First-principles data

formula & symmetry & system & theory & remark & formation energy from the elements [eV atom⁻¹] \\
\hline
ZrRuCoAl & F-43m & - & HSE & doubtful: the cell isn't fully relaxed & -0.69 \\
cubic Fe$_{3}$V & Pm$\bar{3}$n, #223 & - & HSE & doubtful: it includes the strain energy of another functional's geometry & -0.08 \\
orthorhombic HgCd$_{3}$Se$_{2}$Te$_{2}$ & Amm2, #38 & - & GAM & doubtful: it includes the strain energy of another functional's geometry & -0.32 \\
orthorhombic AlIn$_{3}$As$_{2}$Sb$_{2}$ & Pmm2, #25 & - & LDA & - & -0.18 \\
Si3Ge5 & R3m & - & mBEEF & doubtful: it includes the strain energy of another functional's geometry & 0.02 \\
tetragonal PtPdMgGe$_{2}$ & I$\bar{4}$m2, #119 & - & HSE & - & -0.49 \\
hexagonal AlZnNb$_{4}$C$_{2}$ & P$\bar{6}$m2, #187 & - & GGA-PBEsol & - & -0.51 \\
tetragonal MnLaNP & P4/nmm, #129 & spins ferromagnetic & optB88-vdW & doubtful: it includes the strain energy of another functional's geometry & -1.27 \\
orthorhombic Pt$_{6}$Co$_{5}$ & Immm, #71 & - & GGA-PBEsol & - & 0.04 \\
rhombohedral Al$_{3}$PtW$_{2}$ & R$\bar{3}$m, #166 & - & r²SCAN+SOC & - & -0.32 \\
orthorhombic Sn$_{2}$CuAuPd$_{4}$ & Pmmm, #47 & - & SOGGA11 & - & -0.40 \\
trigonal B$_{2}$Al$_{4}$As$_{5}$P & P3m1, #156 & - & r²SCAN+D3(BJ) & doubtful: it includes the strain energy of another functional's geometry & -0.26 \\